Calculated properties

1. amorphous-phase InGaZnO$_4$, In atom (with a share of the trapped electrons; neighbours O at 2.06, 2.22, 2.23, 2.29 and 2.53 Å; nearest metal In at 2.82 Å; 2.01 Å from the defect) at an O vacancy (charge 0; the missing O was bonded to 3 In and 1 Ga; nearest metals In at 1.9 Å, In at 2.0 Å, In at 2.5 Å, Ga at 2.5 Å and Ga at 2.9 Å): HSE06 on r2SCAN geometries (remark: such values missed their lab check, which had only other elements; a learned potential made the glass) quadrupole coupling C_Q of ¹¹⁵In 170 MHz, field-gradient asymmetry η 0.84
2. amorphous In-Ga-Zn oxide (In:Ga:Zn = 4:2:3), In atom (bonded to 5 O; 2.58 Å from the defect) at interstitial H (charge +1; as a hydroxyl; nearest metals In at 2.6 Å, In at 2.6 Å, In at 2.7 Å, Ga at 2.8 Å and In at 3.0 Å): LAK on r2SCAN geometries (remark: such values missed their lab check, which had only other elements; a learned potential made the glass) quadrupole coupling C_Q of ¹¹⁵In 228 MHz
3. amorphous oxide of In and Ga in the atomic ratio 1:1, In atom (bonded to 5 O and 1 H; to 6 O without the defect; 2.03 Å from the defect) at interstitial H (charge -1; as H on metal; nearest metals Ga at 1.7 Å, In at 2.0 Å, In at 2.7 Å, Ga at 3.0 Å and In at 3.6 Å): LAK on r2SCAN geometries (remark: such values missed their lab check, which had only other elements; a learned potential made the glass; usually not the lowest form at this charge) quadrupole coupling C_Q of ¹¹⁵In -260 MHz
4. amorphous oxide of In and Ga in the atomic ratio 3:1, In atom (bonded to 5 O; 3.62 Å from the defect) at an O vacancy (charge +2; the missing O was bonded to 3 In; nearest metals In at 2.2 Å, In at 2.3 Å, In at 2.3 Å, In at 3.6 Å and In at 3.6 Å): LAK on r2SCAN geometries (remark: such values missed their lab check, which had only other elements; a learned potential made the glass) quadrupole coupling C_Q of ¹¹⁵In 183 MHz
5. amorphous multicomponent oxide with In, Ga and Zn cations in a mole ratio of 5:1:6, In atom (bonded to 6 O at 2.10 to 2.37 Å), pristine structure from quench run 1: LAK on r2SCAN geometries (remark: such values missed their lab check, which had only other elements; a learned potential made the glass) quadrupole coupling C_Q of ¹¹⁵In -151 MHz
6. amorphous oxide of In and Ga in the atomic ratio 1:2, In atom (bonded to 6 O at 2.13 to 2.28 Å), pristine structure from quench run 1: r2SCAN with semicore states (remark: such values missed their lab check, which had only other elements; a learned potential made the glass) quadrupole coupling C_Q of ¹¹⁵In 95 MHz
7. amorphous In-Ga-Zn oxide (In:Ga:Zn = 3:1:2), In atom (neighbours O at 2.18, 2.19, 2.20, 2.26 and 2.38 Å; H at 1.79 Å; nearest metal Zn at 3.04 Å; 1.79 Å from the defect) at an O vacancy holding one H (charge +1; as H on metal; the missing O was bonded to 3 In; nearest metals In at 2.0 Å, In at 2.3 Å, In at 2.5 Å, Zn at 3.6 Å and In at 3.7 Å): LAK on r2SCAN geometries (remark: such values missed their lab check, which had only other elements; a learned potential made the glass) quadrupole coupling C_Q of ¹¹⁵In -288 MHz, field-gradient asymmetry η 0.56
8. amorphous In-Ga-Zn oxide (In:Ga:Zn = 4:1:1), In atom (bonded to 5 O; 3.77 Å from the defect) at an O vacancy holding two H (charge +2; as one H on metal and a hydroxyl; the missing O was bonded to 2 In, 1 Ga and 1 Zn; nearest metals In at 1.6 Å, Ga at 2.4 Å, In at 2.5 Å, Zn at 2.8 Å and In at 3.7 Å): LAK on r2SCAN geometries (remark: such values missed their lab check, which had only other elements; a learned potential made the glass) quadrupole coupling C_Q of ¹¹⁵In -225 MHz
9. amorphous In-Ga-Zn oxide (In:Ga:Zn = 2:1:2), In atom (bonded to 6 O; 3.84 Å from the defect) at an O vacancy (charge 0; the missing O was bonded to 3 In and 1 Ga; nearest metals Ga at 1.8 Å, In at 2.0 Å, In at 2.4 Å, In at 2.5 Å and Ga at 3.5 Å): HSE06 on r2SCAN geometries (remark: such values missed their lab check, which had only other elements; a learned potential made the glass) quadrupole coupling C_Q of ¹¹⁵In -218 MHz
10. amorphous multicomponent oxide with In, Ga and Zn cations in a mole ratio of 5:1:3, In atom (bonded to 6 O; 2.59 Å from the defect) at interstitial H (charge +1; as a hydroxyl; nearest metals Zn at 2.3 Å, In at 2.6 Å, In at 2.7 Å, In at 2.7 Å and Zn at 3.0 Å): HSE06 on r2SCAN geometries (remark: such values missed their lab check, which had only other elements; a learned potential made the glass) quadrupole coupling C_Q of ¹¹⁵In 75 MHz
11. amorphous multicomponent oxide with In, Ga and Zn cations in a mole ratio of 1:2:1, In atom (bonded to 6 O at 2.08 to 2.48 Å), pristine structure from quench run 4: r2SCAN with semicore states (remark: such values missed their lab check, which had only other elements; a learned potential made the glass) quadrupole coupling C_Q of ¹¹⁵In 227 MHz
12. amorphous In-Ga oxide (In:Ga = 1:5), In atom (bonded to 6 O; 3.95 Å from the defect) at an O vacancy holding one H (charge +1; as H on metal; the missing O was bonded to 3 Ga; nearest metals Ga at 1.8 Å, Ga at 2.2 Å, Ga at 2.3 Å, Ga at 2.8 Å and Ga at 3.4 Å): DFT-r2SCAN (remark: such values missed their lab check, which had only other elements; a learned potential made the glass; the sign means little, as η is near 1) quadrupole coupling C_Q of ¹¹⁵In -130 MHz, field-gradient asymmetry η 0.95
13. amorphous In-Ga-Zn oxide (In:Ga:Zn = 2:1:1), In atom (bonded to 5 O at 2.02 to 2.15 Å), defect-free, quenched sample 7: DFT-r2SCAN (remark: such values missed their lab check, which had only other elements; a learned potential made the glass) quadrupole coupling C_Q of ¹¹⁵In -50 MHz, field-gradient asymmetry η 0.86
14. amorphous multicomponent oxide with In, Ga and Zn cations in a mole ratio of 2:1:3, In atom (bonded to 5 O; to 6 O without the defect; 2.44 Å from the defect) at an O vacancy holding one H (charge +1; as H on metal; the missing O was bonded to 2 In and 2 Zn; nearest metals In at 1.9 Å, Zn at 1.9 Å, In at 2.4 Å, Zn at 2.4 Å and Zn at 3.7 Å): HSE06 on r2SCAN geometries (remark: such values missed their lab check, which had only other elements; a learned potential made the glass) quadrupole coupling C_Q of ¹¹⁵In -144 MHz
15. amorphous In2O3, In atom (bonded to 5 O; 3.95 Å from the defect) at an O vacancy holding one H (charge -1; as H on metal; the missing O was bonded to 3 In; nearest metals In at 1.8 Å, In at 1.9 Å, In at 2.2 Å, In at 3.5 Å and In at 3.5 Å): DFT-r2SCAN (remark: such values missed their lab check, which had only other elements; a learned potential made the glass; it may ionize in a larger cell; metals trap two of the electrons, and in HSE06 such forms are almost never as stable as charge +1) quadrupole coupling C_Q of ¹¹⁵In 227 MHz, field-gradient asymmetry η 0.65
16. amorphous In-Zn oxide (In:Zn = 5:1), In atom (bonded to 5 O at 2.07 to 2.38 Å), defect-free, quenched sample 1: r2SCAN with semicore states (remark: such values missed their lab check, which had only other elements; a learned potential made the glass) quadrupole coupling C_Q of ¹¹⁵In -250 MHz
17. amorphous In-Ga-Zn oxide (In:Ga:Zn = 2:3:1), In atom (bonded to 6 O; 2.81 Å from the defect) at interstitial H (charge +1; as a hydroxyl; nearest metals Ga at 2.6 Å, In at 2.6 Å, Ga at 2.7 Å, In at 2.8 Å and In at 3.0 Å): HSE06 on r2SCAN geometries (remark: such values missed their lab check, which had only other elements; a learned potential made the glass) quadrupole coupling C_Q of ¹¹⁵In 360 MHz
18. amorphous oxide of In and Zn in the atomic ratio 1:2, In atom (bonded to 6 O; 3.80 Å from the defect) at an O vacancy (charge 0; the missing O was bonded to 4 In; nearest metals In at 1.7 Å, In at 1.8 Å, In at 2.5 Å, Zn at 2.9 Å and In at 2.9 Å): DFT-r2SCAN (remark: such values missed their lab check, which had only other elements; a learned potential made the glass; includes a lasting rearrangement of the glass) quadrupole coupling C_Q of ¹¹⁵In 274 MHz, field-gradient asymmetry η 0.59
19. amorphous multicomponent oxide with In, Ga and Zn cations in a mole ratio of 2:2:1, In atom (bonded to 5 O; 3.06 Å from the defect) at interstitial H (charge -1; as a hydroxyl; nearest metals Zn at 2.4 Å, In at 2.7 Å, In at 2.8 Å, Ga at 2.9 Å and In at 3.1 Å): LAK on r2SCAN geometries (remark: such values missed their lab check, which had only other elements; a learned potential made the glass; metals trap two of the electrons, and in HSE06 such forms are almost never as stable as charge +1; the sign means little, as η is near 1) quadrupole coupling C_Q of ¹¹⁵In 247 MHz
20. amorphous multicomponent oxide with In, Ga and Zn cations in a mole ratio of 3:1:1, In atom (bonded to 6 O at 2.13 to 2.61 Å), pristine structure from quench run 4: DFT-r2SCAN (remark: such values missed their lab check, which had only other elements; a learned potential made the glass) quadrupole coupling C_Q of ¹¹⁵In 231 MHz, field-gradient asymmetry η 0.82
21. amorphous multicomponent oxide with In, Ga and Zn cations in a mole ratio of 10:1:1, In atom (bonded to 5 O at 2.07 to 2.29 Å), pristine structure from quench run 3: LAK on r2SCAN geometries (remark: such values missed their lab check, which had only other elements; a learned potential made the glass) quadrupole coupling C_Q of ¹¹⁵In 123 MHz
22. amorphous multicomponent oxide with In, Ga and Zn cations in a mole ratio of 1:4:1, In atom (bonded to 6 O; 2.58 Å from the defect) at an O vacancy holding two H (charge +2; as one H on metal and a hydroxyl; the missing O was bonded to 1 In and 2 Ga; nearest metals Ga at 1.6 Å, Ga at 2.0 Å, In at 2.6 Å, Ga at 3.2 Å and Ga at 3.3 Å): HSE06 on r2SCAN geometries (remark: such values missed their lab check, which had only other elements; a learned potential made the glass) quadrupole coupling C_Q of ¹¹⁵In 241 MHz